Calculated properties

vdW-DF predicts that Mo replacing Nb in RbB2NbO6 [Pmn21] (1-in-4 replacement) has a net μ_spin per cell of 1 Bohr magnetons and a max. atomic spin moment ms of 0.772 Bohr magnetons.

HSE06 predicts that a (10-11)-oriented surface of intermetallic Pt2Au3 [R-3m] (9.8 Å thick) has an average DOS within approximately ±0.2 eV of the Fermi level of 0.428 states/eV per atom.

PBEsol predicts that Li4Ba2Cd4Si3Ge [Cm] has an average distance d_avg from Ge to the 10 nearest atoms of 3.000 Å and an average distance d_avg from Si to the 10 nearest atoms of 2.982 Å.

PET-OMat-S+D3(BJ) (machine-learned potential) gives Th2S2SeH2 [R-3m] (remark: without LO-TO splitting) a highest-frequency Γ mode without LO–TO splitting of 1124 cm⁻¹.

HSE06 gives C replacing P in AgCu2PS4 [Pmn21] (doped with 25% carbon) a theoretical energy gap between occupied and unoccupied states of 0.000 eV.

LDA predicts that a neutral Sn-on-Si antisite defect (site 11 of 12) in ordered Sn0.1875Ge0.0625Si0.75 [Cm] (32-atom supercell) has an average DOS within approximately ±0.4 eV of the Fermi level of 0.120 states/eV per atom.

PET-OMAD-S (machine-learned potential) gives a neutral Pt-on-Rh antisite defect in intermetallic RhPtPdSn [Pmmm] (vs. pure elements, 32 atoms/cell) an energy of formation of -0.2 eV.

LDA gives the (11-20) surface of corundum-type In2O3 [R-3c] (11.0 Å film) a CBM depth below vacuum of 6.3 eV. Measurements on In2O3 (Ia-3) find an electron affinity of 4.5 eV.

SOGGA gives intermetallic V6IrAu [Pm-3] an average DOS within approximately ±0.4 eV of the Fermi level of 1.062 states/eV per atom.

OFR2 gives intermetallic Mo2Ir3Pt3 [Pm] an average DOS within approximately ±0.4 eV of the Fermi level of 0.985 states/eV per atom and a mixing energy relative to MoIr3 and MoPt3 in the P63/mmc structure of 68.63 meV per atom.

HSE06 gives the lutetium tungsten nitride LuWN3 [C2/c] a cell volume per atom of 15 Å^3/atom.

r2SCAN+SOC gives ZrAuZn2 [Fm-3m] an average DOS within approximately ±0.2 eV of the Fermi level of 0.482 states/eV per atom and an average Fermi velocity of 4.624 10⁵ m/s.

r2SCAN predicts that Co replacing Al in 3R-copper aluminum oxide (1-in-16 replacement) has a unit-cell parameter a of 2.844 Å, a unit-cell parameter c of 16.94 Å, an average distance from the dopant site to its 6 nearest neighbors of 1.922 Å and a change in cell volume per atom of -0.103 %.

optB88-vdW predicts that Se replacing P in cesium rubidium gold phosphide CsRbAuP [P21/m] (1-in-8 replacement) has a theoretical largest gap near EF of 0.630 eV and a theoretical energy gap between occupied and unoccupied states of 0.000 eV.

r2SCAN+rVV10 predicts that Hf substituting for Ta in TiTaW [P3m1] (1 in 9) has an average DOS within approximately ±0.4 eV of the Fermi level of 1.068 states/eV per atom.

r2SCAN predicts that the hafnium zirconium chromium nitride Hf2ZrCrN4 [Pmmm] has a unit-cell parameter a of 3.157 Å, a lattice parameter b of 4.506 Å, a unit-cell parameter c of 6.298 Å, a crystal density of 10.31 g/cc, an average nearest-neighbor distance ⟨dNN⟩ of 2.201 Å and an average distance d_avg from Hf to the 6 nearest atoms of 2.238 Å.

HLE17 predicts that Ag3AsSe4 [Pmn21] has a theoretical Eg (direct) of 0.518 eV.

LDA gives the neutral Ga vacancy (site 2 of 3) in ordered In0.625Ga0.375Se0.5S0.5 [P3m1] (48-atom supercell) (remark: doubtful: the moment doesn't fit the electron count, so bands are partly filled on this k-mesh) a net μ_spin per cell of 0.527 Bohr magnetons and a max. atomic spin moment ms of 0.074 Bohr magnetons.

PBEsol predicts that a (11-20)-oriented surface of intermetallic SrMgCu2Zn2 [P-3m1] (8.6 Å thick) has a vacuum work function of 3.6 eV.

HSE06 gives a (100)-oriented surface of intermetallic Ba3Al2Sn2 [Immm] (11.4 Å thick) (remark: doubtful: it includes the strain energy of another functional's geometry) a γ_surf of 0.8 J/m^2.

PBEsol predicts that AcHO2 [P21] has a lowest optical phonon frequency at Γ (imaginary shown as negative) of 95.71 cm⁻¹.

r2SCAN gives a neutral Sc interstitial in Sc2C [R-3m] (36-atom cell, Sc-rich) an energy of formation of 3.7 eV.

PBEsol gives a (110)-oriented surface of intermetallic Pt3CuAl2 [P4/mmm] (4.0 Å thick) a γ_surf of 1.8 J/m^2.

HSE06 predicts that S replacing O (site 3 of 4) in titanium vanadium oxide TiVO4 [P-1] (1-in-24 replacement) has a theoretical energy gap between occupied and unoccupied states of 2.427 eV, a net μ_spin per cell of 6 Bohr magnetons and a max. atomic spin moment ms of 0.791 Bohr magnetons.

SevenNet-l3i5 (machine-learned potential) gives a (11-20)-oriented surface of zirconium nickel silicide ZrNiSi [P63mc] (6.0 Å thick) (remark: doubtful: the cells may differ in a second way, such as a distortion that only some of them made, so their differences needn't come from the stated change) a γ_surf of 1.8 J/m^2.

HSE06 predicts that intermetallic RuNi3Cu2 [P3m1] has a net magnetic moment μ of 0.5 μ_B/atom.

HSE06 gives MgCd7Si4 [P-43m] a theoretical electronic band gap of 0.0 eV.

HSE06+D3 predicts that BiSb5Se9 [P31m] has a crystal density of 6.030 g/cc, an average nearest-neighbor distance ⟨dNN⟩ of 2.804 Å, a unit-cell parameter a of 6.973 Å, a unit-cell parameter c of 9.997 Å, an average distance d_avg from Bi to the 6 nearest atoms of 2.940 Å and an average distance d_avg from Sb to the 6 nearest atoms of 2.878 Å.

MACE-MPA-0 (machine-learned potential) predicts that a neutral Sn interstitial in intermetallic Mg4Sn3 [Immm] (35-site supercell, μ_Mg at the Mg-rich limit) has an energy of formation of 1.7 eV.

r2SCAN predicts that the neutral Cr vacancy (site 3 of 3) in intermetallic V3Cr5 [Cmmm] (32-site supercell, μ_V at the V-rich limit) has an energy of formation of 3.1 eV.

PBEsol predicts that a (010)-oriented surface of ordered Mg0.5Hg0.5Se [Cm] (6.4 Å thick) has a γ_surf of 0.4 J/m^2.

HSE06 predicts that a (010)-oriented surface of lanthanum aluminum germanide La3Al4Ge2 [C2/m] (4.3 Å thick) has a theoretical electronic band gap of 0.0 eV.